Calculated properties

compound & case & functional & remark & result \\
\hline
CHCCH adsorbed on Hf/N-terminated HfN(100) & - & rev-vdW-DF2 & - & d_min(C–Hf), adsorbate C to surface Hf 2.25 angstrom; d(C–H) in the adsorbate 1.10 angstrom; C–C bond length in the adsorbate 1.32 angstrom \\
C2H4 adsorbed on an amorphous HfO2 surface carrying 6.7 F per nm² & coverage 0.84 per nm², intact & r2SCAN+rVV10 & one small patch, and a learned potential made the glass; the surface is metastable, as it has a lower form & d_min(C_ads-Hf_surf) 2.91 angstrom; largest C-C bond length change, adsorbed minus free molecule 0.009 angstrom; largest-magnitude change in C-H bond length on adsorption (signed) 0.002 angstrom \\